pristine W(110), reaction [C2H3O2]* + MoO2(acac)2 → acac* + [C2H3O2]MoO2(acac)* (MoO2(acac)2 = bis(acetylacetonato)dioxomolybdenum) at a full inhibitor layer of acetic acid (bound by AcOH → C2H3O2* + ½ H2; 7.4 per nm²), 1.48 nm² cell
functional: r2SCAN+rVV10
remark: not checked against measurements; a surface atom is drawn up, over an unknown barrier; from a constrained structure, not a true saddle
apparent barrier (transition state vs. separated reactants): 6.21 eV
reaction barrier from the adsorbed state: 7.03 eV

amorphous HfO2 with 6.7 OH per nm², reaction O-H* + HfCp(NMe2)3 → O-Hf(C5H5)(NMe2)2* + HNMe2 (HfCp(NMe2)3 = (cyclopentadienyl)tris(dimethylamido)hafnium) at a full inhibitor layer of acetic acid (bound by AcOH + OH* → C2H3O2* + H2O; 6.7 per nm²), less one molecule per cell,, 1.19 nm² cell
functional: optB88-vdW//r2SCAN+rVV10
remark: not checked against measurements; a surface atom is drawn up, over an unknown barrier; from a constrained structure, not a true saddle; one patch of a glass that a learned potential made; the inhibitors move aside, over an unknown barrier; the top may be a constrained point on the way into the layer
apparent barrier (transition state vs. separated reactants): 0.99 eV
transition-state destabilization by the inhibitor (positive if raised), inhibited minus uninhibited surface at their respective best sites: 2.72 eV

bare Ru(0001), reaction Ru(tmm)(CO)3 → Ru(tmm)(CO)2* + CO* (Ru(tmm)(CO)3 = tricarbonyl(trimethylenemethane)ruthenium) at a full inhibitor layer of (3-aminopropyl)triethoxysilane (bound by APTES → SiC9H22NO3* + ½ H2; 1.3 per nm²), 1.57 nm² cell
functional: r2SCAN+rVV10
remark: not checked against measurements; the inhibitors move aside, over an unknown barrier
ΔEr for forming the adsorbed products from the non-interacting reactants: -3.36 eV

OH-terminated amorphous SiO₂ (4.1 OH nm⁻²), tetrakis(dimethylamido)hafnium adsorbed on a full inhibitor layer of (dimethylamino)dimethyl(octyl)silane (bound by SiMe2(nOct)(NMe2) + H* → SiC10H23* + C2H7N; 2.8 per nm²), 1.45 nm² cell
functional: optB88-vdW//r2SCAN+rVV10
remark: not checked against measurements; one patch of a glass that a learned potential made; the slab has a lower form
adsorption energy for molecular (undissociated) adsorption, negative if favourable: -1.32 eV

pristine Cu(100), reaction Hf(NMe2)4 → Hf(NMe2)3* + NMe2* (Hf(NMe2)4 = tetrakis(dimethylamido)hafnium) at a full inhibitor layer of aniline (bound by aniline → C6H6N* + ½ H2; 3.9 per nm²), 1.01 nm² cell
functional: optB88-vdW//r2SCAN+rVV10
remark: not checked against measurements; the inhibitors move aside, over an unknown barrier
ΔEr for forming the adsorbed products from the non-interacting reactants: 0.73 eV

clean TiN(100) surface, reaction [C5H4N]* + Mo(cht)(CO)3 → [C5H4N]Mo(cht)(CO)2* + CO (Mo(cht)(CO)3 = tricarbonyl(cycloheptatriene)molybdenum) at a full inhibitor layer of pyridine (bound by pyridine → C5H4N* + ½ H2; 4.5 per nm²), less one molecule per cell,, 1.78 nm² cell, gas at 10 Pa
functional: transition-state theory on optB88-vdW//r2SCAN+rVV10
remark: not checked against measurements; a spectator ligand has slipped on or left its metal; its electronic state is in doubt; with estimated vibrations
log10 of the forward rate constant from the adsorbed state (s⁻¹) at 250 °C: -15.4

OH-terminated amorphous Al₂O₃ (7.2 OH nm⁻²), reaction O-[C3H9Si]* + InCp → O-In* + [C3H9Si]C5H5 (InCp = (cyclopentadienyl)indium) at a full inhibitor layer of (dimethylamino)trimethylsilane (bound by SiMe3(NMe2) + H* → SiC3H9* + C2H7N; 2.7 per nm²), 1.11 nm² cell
functional: r2SCAN+rVV10
remark: an unconfirmed saddle; one patch of a glass that a learned potential made; the slab has a lower form
Bader charge of the reacting O atom at the transition state: -1.60 e
Bader charge of the reacting Si atom at the transition state: 2.90 e
Bader charge of the reacting In atom at the transition state: 0.70 e
Bader charge of the reacting C atom at the transition state: -0.36 e

bare c-TaN(100) (distorted), reaction HfCpCl3 → C5H4Cl3Hf* + H* (by C-H scission, with the H going to the surface's N; HfCpCl3 = trichloro(cyclopentadienyl)hafnium), 1.54 nm² cell
functional: rev-vdW-DF2//r2SCAN+rVV10
remark: r2SCAN+rVV10 missed its lab check on barriers; a structure isn't fully relaxed; its electronic state is in doubt; the ideal slab's distortion is peculiar to this cell
reaction barrier from the adsorbed state: 1.30 eV
apparent barrier (transition state vs. separated reactants): -1.83 eV